Computed values

Mg4SiGe [P4/mmm] | HSEsol (remark: doubtful: it includes the strain energy of another functional's geometry) | alloy formation enthalpy from the Fm-3m parent compounds Mg2Si and Mg2Ge -0.156 meV per atom